DFT results

When the ligand transfer F* + TiCl4 → Cl* + TiFCl3, which hands Cl to a top Ga atom (originally bonded to 6 F) on GaF3(01-12) at its sixfold site (2.01 nm² cell) is calculated with r2SCAN+rVV10 (remark: not checked against measurements), the E(most strongly bound state found) − E(separated reactants) is -2.13 eV and the E(separated products) − E(most strongly bound state found) is 1.87 eV.

When one Pt adatom on Si(111):H (one H on each surface Si) is calculated with transition-state theory on HSE06//r2SCAN+rVV10 with r2SCAN+rVV10's prefactor (remark: the same calculation in r2SCAN+rVV10 missed its lab check on barriers; it lies within the top layers, so is no ordinary adatom; the saddle lies beneath the surface), the adatom hop rate per path along the easy diffusion direction at 25 °C is 6300 s⁻¹, the adatom hop rate per path along the easy diffusion direction at 100 °C is 350000 s⁻¹, the adatom hop rate per path along the easy diffusion direction at 250 °C is 3.4e+07 s⁻¹ and the adatom hop rate per path along the easy diffusion direction at 400 °C is 4.4e+08 s⁻¹.

We ran r2SCAN molecular dynamics on one impact of a neutral 25 eV Ar atom on α-quartz SiO2(0001) with 9.7 geminal silanols per nm², after adding 5.6 HCl per nm² (incident along the normal, aimed at a point 0.1 Å from the highest Si atom, on a line that passes 1.22 Å from Cl 0.6 Å above the top and 0.10 Å from Si 1.1 Å below the top, slab at 0 K, depths below the host's highest atom, negative above it) (remark: the total energy wasn't well conserved; one trajectory, not a mean) and found that its kinetic energy (KE) of the bombarding particle after 35.9 fs is 9.41 eV, its kinetic energy (KE) of the bombarding particle after 47.9 fs is 4.48 eV, its kinetic energy (KE) of the bombarding particle after 94.4 fs is 0.67 eV, its kinetic energy (KE) of the bombarding particle after 170.9 fs is 0.28 eV, its kinetic energy (KE) of the bombarding particle after 212 fs is 0.35 eV and its kinetic energy (KE) of the bombarding particle after 289.3 fs is 0.62 eV.

When an O atom (bonded to 1 In and 2 Ga; 2.75 Å from the defect) at interstitial H (charge -1; as a hydroxyl; nearest metals Ga at 2.4 Å, In at 2.6 Å, Ga at 2.7 Å, Ga at 2.8 Å and Ga at 3.1 Å) in amorphous In-Ga oxide (In:Ga = 1:2) is calculated with r²SCAN (remark: not checked against measurements; a learned potential made the glass; metals trap two of the electrons, and in HSE06 such forms are almost never as stable as charge +1; includes a lasting rearrangement of the glass; without the cell's charged background, about 0.2 eV higher per unit of positive charge; with the core hole its sign may differ), the ΔEB(O 1s, initial state) with respect to the pristine-film O average is -0.32 eV and the initial-state O 1s core-level binding energy shift relative to the same atom in the defect-free structure is -0.43 eV.

When a Ga dangling bond (backed by three N) near the interface of SiO2 on the polar faces of Al0.25Ga0.75N (0.6 Å into the Al0.25Ga0.75N from interface 1, the metal face, (0001), of Al0.25Ga0.75N against SiO2, total charge 0, reaction: among the atoms of Ga• + NH3, a step that breaks N-H and forms Ga-H) is calculated with HSE (remark: one path at one site in one model; not checked against measurements), the reaction energy (negative = exothermic) is 1.44 eV.

When the ligand transfer F* + TiCl4 → Cl* + TiFCl3, which hands Cl to a top Sn atom (originally bonded to 6 F; already with 1 Cl in place of as many F) on SnF4(001) slab (cell area 1.65 nm²) is calculated with ωB97M-V//r2SCAN+rVV10 (remark: not checked against measurements), the adsorption energy before reaction (negative if bound) is -0.42 eV, the reaction energy from the separated reactants to the adsorbed products, before desorption is 0.20 eV and the ΔE (separated reactants → separated products, most stable surface structure found) is 0.42 eV.

When the F-43m InSb host with silicon incorporated at 3.12% of the antimony lattice positions (4.5×10²⁰ cm⁻³) (periodic dopant array, charge state q = 0, cell fixed to the undoped r2SCAN+rVV10 lattice, no SOC) is calculated with r²SCAN (remark: the same calculation in HSE06 missed its lab check), the calculated dopant-induced band-gap change ΔEg between host-derived band edges is 0.001 eV.

We ran RPBE ΔSCF on r2SCAN+rVV10 geometries on a Cl atom (bonded to 2 Ir of the surface) of reacted SiMe2Cl2 (split into C2H6ClSi (on Ir and O) and Cl (on Ir)) on Ir(111), with a quarter layer of O in fcc hollows (2×2) (coverage 0.98 per nm²) (remark: its lab check passed, but had no case like this; other products may be lower) and found that its Cl 2p3/2 core-level binding energy relative to EF (calibrated against one experimental peak) is 198.24 eV.

We ran r²SCAN on the P_Si-Cl_C associate in 4H-SiC (polytype 4H, defect charge 0, positions: C (4-fold Si coordination, 1.88-1.90 Å) and Si (4-fold C coordination, 1.89-1.90 Å)) (remark: such values missed their lab check; the frozen core may make Si's shifts 10 to 20% too large) and found that its average change in silicon 2p binding energy from its perfect-crystal value for 2 atoms 2.9 Å from the defect center (initial-state approximation) is 0.95 eV, its initial-state ΔBE(Si 2p) vs. defect-free crystal (single atom at r = 3.3 Å from defect center) is -0.63 eV and its average change in silicon 2p binding energy from its perfect-crystal value for 3 atoms 3.6 Å from the defect center (initial-state approximation) is 0.10 eV.

We ran r²SCAN on a Zn atom (bonded to 5 O; 3.31 Å from the defect) at an O vacancy holding one H (charge -1; as H on metal; the missing O was bonded to 1 In, 1 Ga and 1 Zn; nearest metals Zn at 1.5 Å, In at 2.1 Å, Ga at 2.5 Å, Zn at 3.3 Å and Zn at 3.4 Å) in a-In–Ga–Zn–O with cation ratio In:Ga:Zn = 5:1:3 (remark: such values missed their lab check; a learned potential made the glass; it may ionize in a larger cell; metals trap two of the electrons, and in HSE06 such forms are almost never as stable as charge +1) and found that its ⁶⁷Zn quadrupolar coupling constant C_Q is 18.2 MHz and its quadrupole asymmetry parameter η is 0.83.

We ran B3LYP-D4/C-PCM on the first transition state in the aqueous cleavage of the Si-O bond of Si(OH)3-OH by water (helped by H2PO4⁻) (3 further explicit waters, etchant at 1 mol/L, associative path; at this point: Si-O forms and H transfer) and found that its Si(central)–O(leaving) bond length is 1.675 angstrom, its magnitude of the imaginary frequency ν‡ is 533 cm-1, its length of the partially formed Si-O bond is 1.866 angstrom and its ∠(incoming group···central atom–leaving group) is 91 deg.

We ran rev-vdW-DF2 with spin-orbit coupling on monolayer AlSe (GaSe type) on monolayer HfSe2, parallel-stacked, AbC BccB (sites labeled bottom to top, uppercase for anions and lowercase for cations, strained to the same lattice parameter) (remark: not checked against measurements) and found that its Γ-point valence band edge referenced to the upper vacuum level is -5.472 eV, its layer 1 character of the valence-band maximum (bottom layer = 1) is 100 %, its layer 2 character of the valence-band maximum (bottom layer = 1) is 0.00 %, its vacuum-aligned CBM at M (top-side vacuum reference) is -5.133 eV, its layer-projected weight of the conduction band minimum (CBM) on layer 1 from the bottom is 100 % and its layer-projected weight of the conduction band minimum (CBM) on layer 2 from the bottom is 0.00 %.

We ran r²SCAN on W5Si3 in I4/mcm, tetragonal (W5Si3 structure, under uniaxial tensile stress along [001]) (remark: past the first instability in r2SCAN) and found that its elastic strain energy per atom under a tensile strain of 22.5% is 390.3 meV per atom, its elastic strain energy per atom under a tensile strain of 25% is 450.2 meV per atom, its elastic strain energy per atom under a tensile strain of 27.5% is 510.8 meV per atom, its elastic strain energy per atom under a tensile strain of 30% is 572.2 meV per atom, its elastic strain energy per atom under a tensile strain of 32.5% is 634.4 meV per atom and its elastic strain energy per atom under a tensile strain of 35% is 697.3 meV per atom.

We ran r²SCAN on a missing Ge atom close to the GeO2/Ge(001) heterointerface (0.9 Å into the Ge from interface 1, at a site bonded to 2 Ge + 2 O) (remark: one site in one model; one charge is only metastable; includes a wider rearrangement of the stack; not converged with the cell's size; the same calculation in HSE06 missed its lab check) and found that its ε(-2/-3) − E_VBM, Ge is 0.63 eV.

When the band of the antisymmetric In-C stretch of CH3 bonded to In (one mode per cell) at the reacting site after the step O-H* + InMe3 → O-InMe2* + CH4 on hydroxylated (-111)-oriented monoclinic HfO2 surface with 2.3 × 10¹⁴ terminal and 2.3 × 10¹⁴ bridging OH per cm² (simulation cell of 1.3 nm²) is calculated with r2SCAN+rVV10 (remark: noisy force constants; the product may have lower forms), the axial component of the bond's Cartesian interatomic force constant is 10.0 eV/Å².

When the Vac_O-La_Al associate in sapphire (Al2O3) (net spin moment: 1 μB for charge +1, 0 μB for charge 0) is calculated with r²SCAN (remark: such barriers missed their lab check, and real ones can be far lower), the classical electron capture barrier at charge +1 from the configuration coordinate diagram is 0.63 eV, the Marcus barrier for conduction-band electron capture by the +1 charge state is 0.54 eV, the classical thermal barrier for hole capture from the 1D configuration-coordinate model, starting charge state 0 is 1.27 eV and the hole capture barrier from Marcus theory (initial charge state 0) is 1.23 eV.